Relaxed structures from a DFT study of an O vacancy near the interface of Al2SiO5 on GaN(0001)

They can include metastable forms and reference structures, such as a clean host or a free molecule. Learned potentials proposed many of the starting structures, and made any amorphous part.

A periodic cell (Al60Ga150H8N150O151Si30, charge +1, net moment 1 μB), relaxed in HSE06:
549
Lattice="11.037 11.47 0 -11.92 11.47 0 0.5053 -0.5656 23.5528" pbc="T T T"
N 0.99 10.136 0.049
N -8.338 12.396 0.046
N 3.142 12.394 0.037
N 0.463 1.664 0.07
N 2.692 3.961 0.1
N -3.409 5.554 0.087
N -1.202 7.849 0.073
N -4.248 8.605 0.065
N 7.233 8.598 0.059
N -10.489 10.138 0.058
N -2.103 10.873 0.086
N 9.376 10.869 0.086
N 0.024 13.134 0.069
N 2.253 15.435 0.103
N -3.848 17.02 0.089
N -1.641 19.317 0.079
Ga 3.634 7.531 0.538
Ga -3.465 12.198 0.497
Ga 8.013 12.194 0.496
Ga -6.539 12.965 0.502
Ga 4.941 12.962 0.494
Ga 7.129 15.202 0.55
Ga 3.189 19.009 0.548
Ga 1.418 5.299 0.637
Ga -1.61 6.009 0.621
Ga -4.79 6.824 0.636
Ga -5.634 9.837 0.574
Ga 5.846 9.83 0.565
Ga -8.668 10.561 0.61
Ga 2.814 10.554 0.595
Ga -4.35 15.2 0.552
Ga -7.414 15.981 0.586
Ga 4.065 15.986 0.589
Ga 0.977 16.77 0.644
Ga -2.051 17.477 0.627
Ga -5.231 18.289 0.633
Ga -0.798 3.002 0.653
Ga 0.583 8.331 0.66
Ga -2.546 9.084 0.733
Ga -11.818 11.382 0.727
Ga -0.336 11.379 0.722
Ga -9.683 13.663 0.701
Ga 1.799 13.662 0.697
Ga -1.238 14.472 0.653
Ga 0.14 19.803 0.671
Ga -2.989 20.551 0.733
N -3.881 3.739 2.518
N -7.865 7.564 2.548
N 3.616 7.558 2.536
N -5.634 9.883 2.541
N 5.846 9.878 2.532
N -3.452 12.16 2.485
N 8.028 12.157 2.481
N -6.524 12.915 2.487
N 4.955 12.913 2.478
N -4.324 15.207 2.525
N -0.791 2.978 2.599
N 1.427 5.294 2.589
N -1.655 6.039 2.577
N -4.759 6.81 2.593
N 0.56 8.331 2.593
N -2.534 9.101 2.649
N -8.724 10.62 2.573
N 2.757 10.615 2.557
N -11.827 11.378 2.645
N -0.349 11.378 2.641
N -9.629 13.66 2.626
N 1.849 13.661 2.621
N -1.235 14.449 2.601
N -7.409 15.964 2.56
N 4.068 15.968 2.561
N 0.984 16.766 2.596
N -2.097 17.51 2.584
N -5.199 18.276 2.591
N 0.118 19.804 2.605
N -2.975 20.569 2.649
Ga -2.57 2.465 3.173
Ga 2.75 3.997 3.198
Ga -0.337 4.766 3.215
Ga -3.434 5.523 3.181
Ga -6.536 6.288 3.174
Ga 4.944 6.285 3.175
Ga 1.884 7.061 3.233
Ga -1.205 7.816 3.233
Ga -4.325 8.594 3.209
Ga 7.154 8.59 3.209
Ga -7.4 9.342 3.186
Ga 4.08 9.336 3.175
Ga -10.478 10.117 3.246
Ga 1.003 10.113 3.234
Ga -2.132 10.901 3.229
Ga 9.347 10.897 3.231
Ga -5.206 11.659 3.176
Ga 6.273 11.654 3.167
Ga -8.274 12.397 3.207
Ga 3.204 12.391 3.192
Ga 0.085 13.17 3.25
Ga -3.013 13.935 3.181
Ga -6.088 14.696 3.172
Ga 5.392 14.695 3.159
Ga 2.308 15.465 3.196
Ga -0.78 16.236 3.22
Ga -3.877 16.993 3.189
Ga 1.441 18.533 3.242
Ga -1.649 19.287 3.242
Ga 0.526 1.7 3.256
N -2.554 2.46 5.131
N -3.43 5.522 5.14
N -6.533 6.29 5.138
N 4.949 6.286 5.137
N 4.075 9.347 5.141
N 6.282 11.649 5.131
N -5.199 11.652 5.143
N -2.998 13.929 5.144
N -6.084 14.694 5.138
N 5.394 14.697 5.121
N 0.54 1.692 5.203
N 2.746 3.988 5.159
N -0.334 4.756 5.162
N 1.871 7.061 5.18
N -1.209 7.826 5.18
N -4.322 8.595 5.165
N 7.16 8.59 5.164
N -7.405 9.353 5.158
N -10.49 10.121 5.197
N 0.99 10.119 5.183
N -2.118 10.894 5.18
N 9.365 10.889 5.179
N -8.281 12.403 5.172
N 3.192 12.396 5.152
N 0.096 13.165 5.197
N 2.302 15.457 5.158
N -0.777 16.229 5.169
N -3.87 16.992 5.151
N 1.428 18.533 5.192
N -1.65 19.299 5.191
Ga 0.094 -0.09 5.836
Ga 2.312 2.211 5.812
Ga -0.793 2.975 5.786
Ga -3.878 3.734 5.759
Ga 4.512 4.508 5.775
Ga 1.433 5.27 5.79
Ga -1.661 6.033 5.772
Ga -4.767 6.797 5.757
Ga 6.709 6.798 5.77
Ga -7.834 7.568 5.795
Ga 3.646 7.564 5.793
Ga 0.558 8.34 5.822
Ga -2.55 9.098 5.788
Ga 8.925 9.099 5.801
Ga -5.645 9.87 5.792
Ga 5.831 9.864 5.785
Ga -8.725 10.623 5.821
Ga 2.759 10.613 5.812
Ga -0.343 11.378 5.822
Ga -3.443 12.158 5.809
Ga 8.042 12.16 5.794
Ga -6.52 12.92 5.799
Ga 4.953 12.92 5.769
Ga 1.872 13.673 5.8
Ga -1.233 14.445 5.786
Ga -4.321 15.206 5.772
Ga 4.072 15.975 5.762
Ga 0.991 16.739 5.791
Ga -2.102 17.508 5.783
Ga 0.114 19.813 5.833
N -0.785 2.972 7.737
N -3.875 3.733 7.713
N 4.507 4.507 7.733
N 1.436 5.274 7.738
N -1.652 6.033 7.716
N -4.773 6.794 7.712
N 6.707 6.794 7.724
N 3.647 7.558 7.741
N -2.544 9.092 7.743
N 5.829 9.865 7.74
N 8.057 12.16 7.746
N 4.942 12.928 7.717
N -1.223 14.447 7.74
N -4.315 15.203 7.73
N 4.066 15.977 7.721
N 0.997 16.744 7.747
N -2.084 17.513 7.732
N 0.089 -0.099 7.807
N 2.306 2.205 7.784
N -7.831 7.567 7.753
N 0.568 8.356 7.776
N 8.934 9.093 7.761
N -5.649 9.869 7.758
N -8.735 10.622 7.793
N 2.751 10.609 7.779
N -0.349 11.374 7.788
N -3.439 12.153 7.774
N -6.523 12.918 7.763
N 1.866 13.667 7.771
N 0.132 19.828 7.797
Ga -0.326 4.756 8.346
Ga -3.429 5.528 8.3
Ga -4.314 8.573 8.343
Ga 6.276 11.663 8.335
Ga 5.391 14.709 8.346
Ga -3.865 17.005 8.311
Ga 0.522 1.698 8.392
Ga -2.545 2.477 8.378
Ga 2.751 4.008 8.389
Ga -6.526 6.274 8.371
Ga 4.946 6.28 8.402
Ga 1.889 7.056 8.381
Ga -1.202 7.816 8.351
Ga 7.154 8.578 8.36
Ga -7.41 9.342 8.406
Ga 4.074 9.322 8.421
Ga -2.121 10.866 8.411
Ga 9.345 10.87 8.43
Ga -5.205 11.645 8.4
Ga -8.282 12.4 8.412
Ga 3.204 12.385 8.396
Ga 0.085 13.164 8.381
Ga -2.981 13.945 8.376
Ga -6.093 14.719 8.368
Ga 2.314 15.463 8.369
Ga -0.767 16.228 8.352
Ga 1.448 18.524 8.377
Ga -1.642 19.298 8.375
Ga -10.489 10.141 8.48
Ga 0.995 10.134 8.462
N -3.419 5.549 10.234
N -3.833 17.017 10.241
N -2.538 2.503 10.342
N -0.314 4.748 10.291
N 1.89 7.053 10.313
N -1.171 7.797 10.287
N -4.323 8.553 10.28
N 7.145 8.564 10.3
N 6.269 11.696 10.256
N 0.067 13.165 10.345
N -2.962 13.961 10.341
N -6.095 14.733 10.319
N 5.386 14.727 10.29
N 2.304 15.459 10.341
N -0.739 16.23 10.311
N 1.471 18.515 10.34
N -1.588 19.288 10.324
N 0.503 1.692 10.356
N 2.737 4.009 10.36
N 4.944 6.259 10.366
N -7.415 9.32 10.374
N 4.078 9.288 10.375
N -2.158 10.861 10.382
N 9.302 10.863 10.414
N -5.216 11.639 10.391
N -8.279 12.397 10.383
N 3.203 12.376 10.367
N 4.498 17.723 10.354
N -10.494 10.171 10.515
N 0.984 10.17 10.482
Ga -1.651 6.023 10.848
Ga 2.281 2.214 10.887
Ga -3.879 3.805 10.891
Ga -4.742 6.764 10.874
Ga 6.725 6.776 10.893
Ga 0.577 8.32 10.93
Ga -5.626 9.822 10.919
Ga 5.847 9.884 10.895
Ga 4.966 12.932 10.922
Ga 1.852 13.656 10.87
Ga -4.312 15.267 10.861
Ga 1.007 16.746 10.941
Ga -2.079 17.513 10.853
Ga -0.783 3.008 10.975
Ga 4.494 4.511 11.037
Ga 1.419 5.303 10.951
Ga -7.829 7.539 10.983
Ga -2.546 9.019 10.975
Ga 8.904 9.023 11.007
Ga -0.425 11.409 11.033
Ga -3.445 12.188 10.962
Ga 7.984 12.197 10.966
Ga -6.525 12.952 10.955
Ga -1.204 14.478 10.974
Ga 4.068 15.942 10.993
Ga 0.159 19.795 10.966
Ga 3.627 7.516 11.109
Ga -8.666 10.623 11.125
Ga 2.827 10.582 11.104
Ga 11.034 11.417 11.053
H -2.434 8.725 12.465
H -2.929 20.089 12.483
O -1.778 5.564 12.645
O 6.064 10.388 12.589
O 2.241 2.089 12.749
O -4.032 3.936 12.722
O -4.848 6.525 12.747
O 0.905 8.191 12.748
O -5.627 9.361 12.742
O 1.797 13.524 12.734
O -4.301 15.287 12.708
O -2.072 17.155 12.703
O -5.042 17.86 12.678
O 1.115 5.464 12.84
O -3.607 12.495 12.829
O 7.888 12.628 12.824
O -6.457 13.294 12.814
O 4.994 13.311 12.778
O 0.7 19.648 12.779
O -0.405 0.393 12.895
O -0.382 3.147 12.874
O 4.152 4.177 12.908
O 3.488 7.068 12.881
O 3.367 10.444 12.861
O -8.104 10.562 12.895
O -0.857 11.888 12.867
O -0.752 14.672 12.871
O 3.67 15.665 12.864
O 0.852 16.973 12.866
O 3.342 18.734 12.974
Al -4.787 13.729 13.417
Al 6.645 13.809 13.407
Al 0.614 1.785 13.512
Al -0.406 4.827 13.463
Al -5.99 7.655 13.473
Al 0.172 13.25 13.507
Al -0.7 16.343 13.474
Al -3.68 16.91 13.499
Al -3.359 5.658 13.61
Al 3.406 13.621 13.59
Al -8.051 13.764 13.603
Al 2.055 6.678 13.769
Al 1.782 18.21 13.788
Al -2.414 11.604 13.878
Al 9.045 11.72 13.871
O -3.438 10.079 13.964
O 8.179 10.13 13.983
Si 6.491 10.102 14.077
Si 0.514 8.886 14.158
Si -5.045 9.848 14.244
Si 0.174 20.308 14.185
Al 6.396 7.053 14.276
Si 4.243 4.825 14.43
O -0.977 9.314 14.378
O -10.122 10.249 14.394
O 1.433 10.165 14.436
Si 2.946 10.752 14.371
Si -8.597 10.877 14.389
Si 3.829 16.15 14.413
O -1.374 20.309 14.392
O -2.915 7.123 14.45
O 5.983 8.663 14.567
O -3.751 18.53 14.602
O 3.038 12.316 14.654
O -8.452 12.44 14.694
O 5.521 5.66 14.827
Al -2.541 8.704 14.813
Al 8.878 8.664 14.812
O -5.498 8.448 14.937
O -3.165 15.975 14.892
O -2.939 4.564 14.956
O 0.974 7.536 15.041
O -5.577 11.1 15.043
O 2.897 5.538 15.076
O -4.77 13.829 15.09
O 6.602 13.864 15.079
O 3.572 14.676 15.106
O -7.825 14.777 15.127
O 2.628 17.063 15.093
O 0.786 19.045 15.097
O 0.782 1.698 15.178
O -0.387 5.207 15.235
O 6.058 11.181 15.163
O 0.35 13.185 15.178
O -0.698 16.748 15.244
O -2.215 12.214 15.443
O 9.248 12.28 15.447
O 3.607 10.249 15.844
O -7.953 10.304 15.835
Si -1.817 4.772 16.013
Si -2.125 16.242 16.016
Al 0.021 6.732 16.447
O -2.846 9.341 16.361
O 8.658 9.283 16.377
Al -0.328 18.241 16.438
Al 1.076 0.871 16.598
Al -6.315 11.088 16.631
Al 5.189 11.084 16.648
Al 0.631 12.271 16.552
Si -5.228 13.907 16.577
Si 6.203 13.907 16.583
Al -8.257 13.85 16.695
O -1.449 3.368 16.822
O 0.785 10.562 16.847
O -6.586 12.968 16.803
O 4.843 12.988 16.846
Al 3.167 13.868 16.774
O -1.784 14.847 16.818
O 1.707 3.529 16.926
Al 2.736 5.025 16.943
O -10.696 10.613 16.866
O 1.353 15.002 16.947
O -1.781 6.095 16.996
Al -2.419 12.814 16.997
Al 9.028 12.882 16.995
Al 2.365 16.536 17.011
O -2.185 17.591 16.95
O -5.357 15.352 17.213
O 6.114 15.37 17.202
O 2.243 12.438 17.301
O -9.216 12.476 17.317
O 1.439 6.194 17.388
O -0.351 8.167 17.38
Al 2.673 10.619 17.376
Al -8.824 10.664 17.399
O 1.038 17.672 17.416
O -0.743 19.658 17.359
O -4.124 13.098 17.534
O 7.312 13.096 17.534
Al 0.174 3.277 17.653
O 3.967 3.853 17.732
O 3.88 6.587 17.689
O 6.712 6.758 17.745
O -4.943 10.172 17.723
Al -0.191 14.706 17.668
O 3.449 18.075 17.707
O -4.769 6.734 17.772
Si -3.327 9.729 17.792
Si 8.165 9.712 17.799
O 6.546 10.125 17.752
O 3.568 15.356 17.754
O -0.191 1.42 17.865
Si 0.395 9.421 17.948
O -0.606 12.857 17.851
Si -0.044 20.926 17.956
Al -3.054 6.729 18.241
O 2.022 9.038 18.171
O -9.454 9.077 18.192
O -7.26 10.806 18.198
O 4.222 10.794 18.209
O -2.547 11.208 18.227
O 8.919 11.205 18.218
Al -3.482 18.197 18.219
Al 2.402 7.306 18.436
Si -6.156 6.895 18.541
Si 5.312 6.874 18.517
Al 1.978 18.819 18.461
Al -6.403 15.527 18.591
Al 5.119 15.561 18.612
O 8.469 8.443 18.768
O -3.043 8.46 18.759
O -0.2 4.127 19.112
O -0.591 15.559 19.123
Al 5.449 10.036 19.206
Al -6.024 10.07 19.205
O -0.216 10.212 19.18
Al -1.158 11.629 19.244
Al 10.295 11.647 19.237
O -0.675 21.7 19.186
O -2.675 5.312 19.299
O -6.501 8.316 19.252
O 4.971 8.285 19.26
O -3.063 16.777 19.256
Al -4.376 13.2 19.397
Al 7.09 13.198 19.4
O -2.324 2.545 19.455
O 5.358 5.562 19.546
O -2.749 14.015 19.461
O -5.731 14.276 19.637
O 5.755 14.294 19.647
Si -2.132 15.556 19.647
O 4.906 17.055 19.574
Si -1.728 4.095 19.66
O 2.065 6.946 20.044
O -4.821 11.542 19.967
O 6.658 11.546 19.98
O 1.629 18.433 20.056
O -0.797 0.907 20.898
O -1.225 12.376 20.896
O -6.135 10.022 21.074
O 5.35 10.004 21.067
O 1.411 2.572 21.329
O -1.341 3.812 21.282
O 2.315 4.726 21.33
O -2.096 7.313 21.312
O 8.03 9.827 21.349
O -10.185 11.097 21.32
O 1.302 11.094 21.316
O -4.256 13.448 21.341
O 7.218 13.459 21.349
O 0.982 14.042 21.331
O -1.768 15.289 21.277
O 1.885 16.201 21.331
O -2.527 18.765 21.316
O -5.14 7.499 21.364
O 6.349 7.481 21.355
O -8.56 9.045 21.383
O 2.917 9.025 21.377
O -3.451 9.839 21.353
O -7.314 14.1 21.422
O 4.167 14.091 21.425
Al -2.044 2.147 21.532
Al -5.83 5.879 21.525
Al 5.658 5.864 21.51
O 0.286 6.032 21.487
Si 2.407 6.357 21.498
O 4.044 6.673 21.509
Al 4.602 8.427 21.54
O 0.225 8.651 21.463
Si -4.73 10.792 21.48
Si 6.751 10.781 21.476
Al -2.478 13.621 21.525
Si -5.682 14.405 21.515
Si 5.796 14.411 21.524
O -5.227 15.945 21.501
O 6.237 15.956 21.515
O -0.131 17.507 21.496
Si 1.958 17.832 21.51
O 3.595 18.163 21.525
O -0.214 20.122 21.469
Al 0.46 4.237 21.608
Al -6.88 8.446 21.561
Al 0.031 15.705 21.61
Al -3.561 8.13 21.723
Al 7.925 8.117 21.716
Al 0.823 0.993 21.765
Al 3.044 3.208 21.807
Si -9.966 9.595 21.837
Si 1.515 9.588 21.828
Al 0.394 12.462 21.765
Al 2.612 14.681 21.811
Si -0.611 7.32 21.87
Si -1.045 18.788 21.877
H -2.946 5.004 22.621
H -1.592 10.225 22.623
H 9.888 10.221 22.622
H -7.887 11.828 22.58
H 3.593 11.832 22.572
H -3.38 16.469 22.623
N 6.733 11.121 23.249
N -4.746 11.126 23.255
N -2.015 1.933 23.431
N 2.311 6.524 23.377
N -2.454 13.405 23.427
N -5.606 14.158 23.421
N 5.871 14.161 23.426
N 1.868 17.996 23.39
N 0.207 4.173 23.535
N -6.012 5.719 23.548
N 5.47 5.71 23.538
N -6.854 8.746 23.516
N 4.627 8.737 23.502
N -0.231 15.643 23.537
